DFT results

PtSSn (Pca21), neutral V_{Pt} defect, 24-site supercell; r²SCAN; mean radial displacement of the defect's first coordination shell (positive outward) 0.012 angstrom; displacement d_max of the most displaced host atom 0.111 angstrom
Ag5In (R32); SevenNet-l3i5 (machine-learned potential); modulus of rigidity (Hill average) 13.24 GPa; E_VRH 37.71 GPa; c11 102.2 GPa; c12 76.10 GPa; c13 72.12 GPa; c33 101.2 GPa